Crystal; Case; Method; Remark; Result
tetragonal-phase ZrO2 with space group P42/nmc; coherent with the (001) plane of the polar phase at -3% biaxial strain, in its own most stable orientation; HSE06 on r2SCAN+rVV10 geometries; the same calculation in r2SCAN+rVV10 missed its lab check; energy relative to the polar orthorhombic Pca2_1 film -6.6 meV per formula unit
a-InGaZnO4 at a low density of 4.75 g/cm³; O atom (bonded to 3 In at 2.06 to 2.12 Å), non-defective cell, melt-quench realization 3; r2SCAN meta-GGA; "such values missed their lab check; a learned potential made the glass"; "¹⁷O quadrupole coupling constant (C_Q) 4.15 MHz; EFG asymmetry parameter η 0.47"